At the PBE0-D3(BJ)/SMD//B3LYP-D4 level, Si–Sn oxidation by H2O2(aq) in SiGeSn modeled as the Si(OH)3-SnH3 cluster (3 further explicit waters, etchant at 1 mol/L, multistep oxidation) (remark: this method missed its lab check) shows a Gibbs free energy barrier at 25 °C (largest rise from the reactants or any preceding minimum) of 62.9 kJ mol⁻¹ and a base-10 logarithm of the per-bond Eyring rate in s⁻¹ at 25 °C and an etchant concentration of 1 mol L⁻¹ of 1.8.

At the ωB97M-V/C-PCM//B3LYP-D4 level, the aqueous cleavage of the Si-O bond of SiH2(OSiH3)-OSiH3 (a cluster model of hydrogen silsesquioxane) by HF2⁻ (3 further explicit waters, etchant at 1 mol/L, associative path) (remark: this method missed its lab check) shows a Gibbs free energy barrier at 25 °C (largest rise from the reactants or any preceding minimum) of 47.5 kJ mol⁻¹ and a base-10 logarithm of the per-bond Eyring rate in s⁻¹ at 25 °C and an etchant concentration of 1 mol L⁻¹ of 4.5.

At the r2SCAN-D4/SMD//B3LYP-D4 level, the aqueous cleavage of the Ga-N bond of [Ga(OH)3-NH2]⁻ (a cluster model of GaN in an alkali) by HF2⁻ (3 further explicit waters, etchant at 1 mol/L, a path on which the metal first binds the new group) (remark: this method missed its lab check; continuum solvation is poor at so high a charge; the metal has fewer neighbors than in many solids, so may react far more easily than its film; the metal may hold too few waters; ωB97M-V's barriers on metals are below measured ones) shows a Gibbs free energy barrier at 25 °C (largest rise from the reactants or any preceding minimum) of 20.1 kJ mol⁻¹ and a base-10 logarithm of the per-bond Eyring rate in s⁻¹ at 25 °C and an etchant concentration of 1 mol L⁻¹ of 9.3.

According to ωB97M-V/C-PCM//B3LYP-D4, the H2SO4-aided reaction of Si(NH2)2F-NHSiH3 (SiN cluster model) with liquid water to break the Si-N bond (3 further explicit waters, etchant at 1 mol/L, its parts already together, an alternative to the lowest path found, associative path) (remark: this method missed its lab check; ωB97M-V's Si-N barriers are far below those from measured etch rates) has a Gibbs free energy barrier at 25 °C (largest rise from the reactants or any preceding minimum) of 86.8 kJ mol⁻¹.

At the ωB97M-V/C-PCM//B3LYP-D4 level, aqueous-phase acid hydrolysis by H3O⁺ of the Si–O linkage in hafnium silicate modeled as the cluster Si(OH)3-OHf(OH)3 (3 further explicit waters, etchant at 1 mol/L, associative path) (remark: this method missed its lab check; the metal has fewer neighbors than in many solids, so may react far more easily than its film; the metal may hold too few waters; forms with a further bridge, which can be much lower, were left out) shows a Gibbs free energy barrier at 25 °C (largest rise from the reactants or any preceding minimum) of 75.4 kJ mol⁻¹ and a base-10 logarithm of the per-bond Eyring rate in s⁻¹ at 25 °C and an etchant concentration of 1 mol L⁻¹ of -0.4.

According to LC-ωPBE-D3(BJ)/SMD//B3LYP-D4, the aqueous etch step in which H3PO4 breaks the Si-N bond of Si(NH2)2-NH in silicon nitride modeled as the ring cluster Si(NH2)2NH(SiH2NH)2 (3 further explicit waters, etchant at 1 mol/L, associative path) (remark: this method missed its lab check; ωB97M-V's Si-N barriers are far below those from measured etch rates) has a Gibbs free energy barrier at 25 °C (largest rise from the reactants or any preceding minimum) of 15.6 kJ mol⁻¹ and a base-10 logarithm of the per-bond Eyring rate in s⁻¹ at 25 °C and an etchant concentration of 1 mol L⁻¹ of 10.1.

According to PBE0-D3(BJ)/SMD//B3LYP-D4, the aqueous cleavage of the Si-O bond of SiF3-OSiH3 (a cluster model of SiO2) by HF2⁻ with NH4⁺ (3 further explicit waters, etchant at 1 mol/L, its parts already together, an alternative to the lowest path found, associative path) (remark: this method missed its lab check) has a Gibbs free energy barrier at 25 °C (largest rise from the reactants or any preceding minimum) of 29.1 kJ mol⁻¹.

At the LC-ωPBE-D3(BJ)/SMD//B3LYP-D4 level, the aqueous cleavage of the Zr-N bond of Zr(OH)3-NH2 (a cluster model of the oxidised surface of a nitride of Zr) by HCl (3 further explicit waters, etchant at 1 mol/L, its parts already together, a path on which the metal first binds the new group) (remark: this method missed its lab check; the metal has fewer neighbors than in many solids, so may react far more easily than its film; the metal may hold too few waters; ωB97M-V's barriers on metals are below measured ones) shows a Gibbs free energy barrier at 25 °C (largest rise from the reactants or any preceding minimum) of 57.9 kJ mol⁻¹ and a base-10 logarithm of the per-bond Eyring rate in s⁻¹ at 25 °C and a pre-associated etchant concentration of 1 mol L⁻¹ of 2.6.

According to ωB97M-V/C-PCM//B3LYP-D4, the aqueous cleavage of the Si-N bond of Si(NH2)2(OH)-NHSiH3 (a cluster model of silicon nitride) by H2PO4⁻ (3 further explicit waters, etchant at 1 mol/L, associative path) (remark: this method missed its lab check; ωB97M-V's Si-N barriers are far below those from measured etch rates) has a Gibbs free energy barrier at 25 °C (largest rise from the reactants or any preceding minimum) of 49.9 kJ mol⁻¹ and a base-10 logarithm of the per-bond Eyring rate in s⁻¹ at 25 °C and an etchant concentration of 1 mol L⁻¹ of 4.0.

According to r2SCAN-D4/SMD//B3LYP-D4, the aqueous cleavage of the Hf-N bond of Hf(NH2)3-NHHf(NH2)3 (a cluster model of a nitrogen-rich nitride of Hf) by acid hydrolysis with H3O⁺ (3 further explicit waters, etchant at 1 mol/L, hydrolysis) (remark: this method missed its lab check; the metal has fewer neighbors than in many solids, so may react far more easily than its film; the metal may hold too few waters; ωB97M-V's barriers on metals are below measured ones; forms with a further bridge, which can be much lower, were left out) has a Gibbs free energy barrier at 25 °C (largest rise from the reactants or any preceding minimum) of 30.6 kJ mol⁻¹ and a base-10 logarithm of the per-bond Eyring rate in s⁻¹ at 25 °C and an etchant concentration of 1 mol L⁻¹ of 7.4.

According to LC-ωPBE-D3(BJ)/SMD//B3LYP-D4, the breaking of the Sc-O bond in a cluster model of Sc2O3, Sc(OH)2(H2O)-OSc(OH)2(H2O), on reaction with HF in the aqueous phase (3 further explicit waters, etchant at 1 mol/L, a path on which the metal first binds the new group) (remark: this method missed its lab check; the metal has fewer neighbors than in many solids, so may react far more easily than its film; the metal may hold too few waters; ωB97M-V's barriers on metals are below measured ones; forms with a further bridge, which can be much lower, were left out) has a Gibbs free energy barrier at 25 °C (largest rise from the reactants or any preceding minimum) of 52.8 kJ mol⁻¹ and a base-10 logarithm of the per-bond Eyring rate in s⁻¹ at 25 °C and an etchant concentration of 1 mol L⁻¹ of 3.5.

At the ωB97M-V/SMD//B3LYP-D4 level, the aqueous cleavage of the Si-O bond of Si(OH)3-OPO(OH)2 (a cluster model of phosphosilicate glass) by acid hydrolysis with H3O⁺ (3 further explicit waters, etchant at 1 mol/L, associative path) (remark: this method missed its lab check; probably too high, as the hydronium must stay beside the bond) shows a Gibbs free energy barrier at 25 °C (largest rise from the reactants or any preceding minimum) of 59.1 kJ mol⁻¹, a base-10 logarithm of the per-bond Eyring rate in s⁻¹ at 25 °C and an etchant concentration of 1 mol L⁻¹ of 2.4 and a common logarithm of the per-bond second-order rate constant k_2 in L mol⁻¹ s⁻¹ (Eyring theory, 25 °C, infinite dilution) of 2.4.

At the LC-ωPBE-D3(BJ)/SMD//B3LYP-D4 level, the aqueous-phase oxidation, with HO2⁻ as the oxidant, of the silicon–germanium bond in the Si(OSiH3)3-GeH3 cluster used to model SiGe under its native oxide (3 further explicit waters, etchant at 1 mol/L, multistep oxidation) (remark: this method missed its lab check; ωB97M-V's barriers for Ge and SiGe are far above those from measured etch rates) shows a Gibbs free energy barrier at 25 °C (largest rise from the reactants or any preceding minimum) of 61.3 kJ mol⁻¹ and a base-10 logarithm of the per-bond Eyring rate in s⁻¹ at 25 °C and an etchant concentration of 1 mol L⁻¹ of 2.1.

At the ωB97M-V/C-PCM//B3LYP-D4 level, silicon–carbon bond scission by the HF2⁻ ion in water for SiC or SiCO modeled as the cluster Si(OH)2F-CH2SiH3 (3 further explicit waters, etchant at 1 mol/L, associative path) (remark: this method missed its lab check) shows a Gibbs free energy barrier at 25 °C (largest rise from the reactants or any preceding minimum) of 144.7 kJ mol⁻¹ and a base-10 logarithm of the per-bond Eyring rate in s⁻¹ at 25 °C and an etchant concentration of 1 mol L⁻¹ of -12.6.

At the LC-ωPBE-D3(BJ)/SMD//B3LYP-D4 level, cleavage of the Si–C bond in SiF3-CH3, a molecular model of low-k organosilicate glass, by the F⁻ ion in water (no further explicit waters, etchant at 1 mol/L, associative path) (remark: this method missed its lab check; rough, as its top isn't a saddle; B3LYP-D4 and ωB97M-V disagree, so the saddle may be misplaced; with so few waters the separated reactants lie too high, so the etchant seems too reactive) shows a Gibbs free energy barrier at 25 °C (largest rise from the reactants or any preceding minimum) of 264.7 kJ mol⁻¹ and a base-10 logarithm of the per-bond Eyring rate in s⁻¹ at 25 °C and an etchant concentration of 1 mol L⁻¹ of -33.6.

According to LC-ωPBE-D3(BJ)/SMD//B3LYP-D4, the hydrolysis of the Si-Si bond in SiH2(OH)-SiH2OH (a cluster model of silicon) in aqueous solution (3 further explicit waters, in pure water, associative path) (remark: this method missed its lab check) has a Gibbs free energy barrier at 25 °C (largest rise from the reactants or any preceding minimum) of 122.5 kJ mol⁻¹ and a log10 of the Eyring rate constant per bond (s⁻¹) in pure water at 25 °C of -8.7.

At the ωB97M-V/SMD//B3LYP-D4 level, the aqueous cleavage of the Si-N bond of Si(NH2)(OH)2-NHSiH3 (a cluster model of silicon nitride) by acid hydrolysis with H3O⁺ (3 further explicit waters, etchant at 1 mol/L, associative path) (remark: this method missed its lab check; ωB97M-V's Si-N barriers are far below those from measured etch rates) shows a Gibbs free energy barrier at 25 °C (largest rise from the reactants or any preceding minimum) of 19.1 kJ mol⁻¹ and a base-10 logarithm of the per-bond Eyring rate in s⁻¹ at 25 °C and an etchant concentration of 1 mol L⁻¹ of 9.5.

At the ωB97M-V/C-PCM//B3LYP-D4 level, the H3PO4-aided reaction of Si(NH2)(OH)2-NHSiH3 (SiN cluster model) with liquid water to break the Si-N bond (3 further explicit waters, etchant at 1 mol/L, associative path) (remark: this method missed its lab check; probably overstates the barrier, as another protonated group would leave first; ωB97M-V's Si-N barriers are far below those from measured etch rates) shows a Δ‡G at 25 °C (greatest increase from the reactants or any preceding local minimum, counting those off the path) of 36.7 kJ mol⁻¹ and a base-10 logarithm of the per-bond Eyring rate in s⁻¹ at 25 °C and an etchant concentration of 1 mol L⁻¹ of 6.4.

According to ωB97M-V/C-PCM//B3LYP-D4, the cleavage of the Si–N bond of the silicon nitride cluster model SiF3-NHSiH3 by H2SO4 in aqueous solution (3 further explicit waters, etchant at 1 mol/L, its parts already together, associative path) (remark: this method missed its lab check; rough, as its top isn't a saddle; ωB97M-V's Si-N barriers are far below those from measured etch rates) has a Δ‡G at 25 °C (greatest increase from the reactants or any preceding local minimum, counting those off the path) of 41.2 kJ mol⁻¹ and a base-10 logarithm of the per-bond Eyring rate in s⁻¹ at 25 °C and a pre-associated etchant concentration of 1 mol L⁻¹ of 5.6.

According to ωB97M-V/C-PCM//B3LYP-D4, the aqueous cleavage of the Si-N bond of Si(NH2)F2-N(SiH3)2 (a cluster model of silicon nitride) by F⁻ (3 further explicit waters, etchant at 1 mol/L, an alternative to the lowest path found, associative path) (remark: this method missed its lab check; ωB97M-V's Si-N barriers are far below those from measured etch rates) has a Gibbs free energy barrier at 25 °C (largest rise from the reactants or any preceding minimum) of 70.6 kJ mol⁻¹.

According to PBE0-D3(BJ)/SMD//B3LYP-D4, the aqueous cleavage of the Ge-O bond of GeH(GeH3)2-OH (a cluster model of germanium) by HF2⁻ (3 further explicit waters, etchant at 1 mol/L, an alternative to the lowest path found, associative path) (remark: this method missed its lab check; rough, as a constrained structure stands in for a saddle) has a Gibbs free energy barrier at 25 °C (largest rise from the reactants or any preceding minimum) of 56.7 kJ mol⁻¹.

According to ωB97M-V/C-PCM//B3LYP-D4, the aqueous cleavage of the Si-N bond of SiF2-NH in the ring SiF2NH(SiH2NH)2 (a cluster model of silicon nitride) by HF with H3O⁺ (3 further explicit waters, etchant at 1 mol/L, its parts already together, associative path) (remark: this method missed its lab check; rough, as its top isn't a saddle; ωB97M-V's Si-N barriers are far below those from measured etch rates) has a Gibbs free energy barrier at 25 °C (largest rise from the reactants or any preceding minimum) of 28.1 kJ mol⁻¹ and a base-10 logarithm of the per-bond Eyring rate in s⁻¹ at 25 °C and a pre-associated etchant concentration of 1 mol L⁻¹ of 7.9.

At the PBE0-D3(BJ)/SMD//B3LYP-D4 level, the aqueous cleavage of the Si-N bond of SiF3-N(SiH3)2 (a cluster model of silicon nitride) by H3PO4 (3 further explicit waters, etchant at 1 mol/L, associative path) (remark: this method missed its lab check; ωB97M-V's Si-N barriers are far below those from measured etch rates) shows a Gibbs free energy barrier at 25 °C (largest rise from the reactants or any preceding minimum) of 37.8 kJ mol⁻¹ and a base-10 logarithm of the per-bond Eyring rate in s⁻¹ at 25 °C and an etchant concentration of 1 mol L⁻¹ of 6.2.

According to ωB97M-V/C-PCM//B3LYP-D4, the aqueous cleavage of the Si-N bond of Si(NH2)3-N(SiH3)2 (a cluster model of silicon nitride) by H2F3⁻ (3 further explicit waters, etchant at 1 mol/L, associative path) (remark: this method missed its lab check; probably overstates the barrier, as another protonated group would leave first; ωB97M-V's Si-N barriers are far below those from measured etch rates) has a Δ‡G at 25 °C (greatest increase from the reactants or any preceding local minimum, counting those off the path) of 82.3 kJ mol⁻¹ and a base-10 logarithm of the per-bond Eyring rate in s⁻¹ at 25 °C and an etchant concentration of 1 mol L⁻¹ of -1.6.

At the LC-ωPBE-D3(BJ)/SMD//B3LYP-D4 level, the breaking of the Ge-O bond in a cluster model of GeO2, GeCl(OH)2-OGeH3, on reaction with H3PO4 in the aqueous phase (3 further explicit waters, etchant at 1 mol/L, associative path) (remark: this method missed its lab check; rough, as its top isn't a saddle) shows a Gibbs free energy barrier at 25 °C (largest rise from the reactants or any preceding minimum) of 41.2 kJ mol⁻¹ and a base-10 logarithm of the per-bond Eyring rate in s⁻¹ at 25 °C and an etchant concentration of 1 mol L⁻¹ of 5.6.

According to ωB97M-V/C-PCM//B3LYP-D4, the breaking of the Ga-O bond in a cluster model of Ga2O3, Ga(OH)F(H2O)-OGa(OH)2(H2O), on reaction with H3PO4 in the aqueous phase (3 further explicit waters, etchant at 1 mol/L, a path on which the metal first binds the new group) (remark: this method missed its lab check; the metal has fewer neighbors than in many solids, so may react far more easily than its film; the metal may hold too few waters; ωB97M-V's barriers on metals are below measured ones; forms with a further bridge, which can be much lower, were left out) has a Gibbs free energy barrier at 25 °C (largest rise from the reactants or any preceding minimum) of 55.9 kJ mol⁻¹ and a base-10 logarithm of the per-bond Eyring rate in s⁻¹ at 25 °C and an etchant concentration of 1 mol L⁻¹ of 3.0.

According to PBE0-D3(BJ)/SMD//B3LYP-D4, the aqueous cleavage of the Si-O bond of Si(CH3)(OH)2-OSiH3 (a cluster model of a low-k organosilicate) by HCl (3 further explicit waters, etchant at 1 mol/L, its parts already together, associative path) (remark: this method missed its lab check) has a Gibbs free energy barrier at 25 °C (largest rise from the reactants or any preceding minimum) of 87.9 kJ mol⁻¹ and a base-10 logarithm of the per-bond Eyring rate in s⁻¹ at 25 °C and a pre-associated etchant concentration of 1 mol L⁻¹ of -2.6.

At the ωB97M-V/C-PCM//B3LYP-D4 level, the aqueous cleavage of the Si-O bond of Si(OH)3-OSiH3 (a cluster model of SiO2) by OH⁻ with N(CH3)4⁺ (3 further explicit waters, etchant at 1 mol/L, its parts already together, associative path) (remark: this method missed its lab check) shows a Gibbs free energy barrier at 25 °C (largest rise from the reactants or any preceding minimum) of 50.9 kJ mol⁻¹ and a base-10 logarithm of the per-bond Eyring rate in s⁻¹ at 25 °C and a pre-associated etchant concentration of 1 mol L⁻¹ of 3.9.

At the PBE0-D3(BJ)/SMD//B3LYP-D4 level, acid hydrolysis of the Si–N bond in the SiCN cluster model Si(OH)3-NHSi(CH3)3 by aqueous H3O⁺ (3 further explicit waters, etchant at 1 mol/L, an alternative to the lowest path found, associative path) (remark: this method missed its lab check; the vibrations don't confirm a saddle; ωB97M-V's Si-N barriers are far below those from measured etch rates) shows a Gibbs free energy barrier at 25 °C (largest rise from the reactants or any preceding minimum) of 41.3 kJ mol⁻¹.

According to LC-ωPBE-D3(BJ)/SMD//B3LYP-D4, the breaking of the Sc-O bond in a cluster model of Sc2O3, Sc(OH)2(H2O)-OSc(OH)2(H2O), on reaction with H3PO4 in the aqueous phase (3 further explicit waters, etchant at 1 mol/L, a path on which the metal first binds the new group) (remark: this method missed its lab check; the metal has fewer neighbors than in many solids, so may react far more easily than its film; the metal may hold too few waters; ωB97M-V's barriers on metals are below measured ones; forms with a further bridge, which can be much lower, were left out) has a Gibbs free energy barrier at 25 °C (largest rise from the reactants or any preceding minimum) of 53.4 kJ mol⁻¹ and a base-10 logarithm of the per-bond Eyring rate in s⁻¹ at 25 °C and an etchant concentration of 1 mol L⁻¹ of 3.4.

According to r2SCAN-D4/SMD//B3LYP-D4, the aqueous cleavage of the Ge-S bond of Ge(OH)3-SGeH3 (a cluster model of sulfur-passivated germanium) by H3PO4 (3 further explicit waters, etchant at 1 mol/L, a second alternative to the lowest path found, associative path) (remark: this method missed its lab check) has a Gibbs free energy barrier at 25 °C (largest rise from the reactants or any preceding minimum) of 83.7 kJ mol⁻¹.

According to LC-ωPBE-D3(BJ)/SMD//B3LYP-D4, the wet-etch step in which aqueous HF breaks the Si-N bond of SiH3-NHSiH3 (a cluster representing high-hydrogen-content nitride or polysilazane) (3 further explicit waters, etchant at 1 mol/L, associative path) (remark: this method missed its lab check; ωB97M-V's Si-N barriers are far below those from measured etch rates) has a Gibbs free energy barrier at 25 °C (largest rise from the reactants or any preceding minimum) of 56.6 kJ mol⁻¹ and a base-10 logarithm of the per-bond Eyring rate in s⁻¹ at 25 °C and an etchant concentration of 1 mol L⁻¹ of 2.9.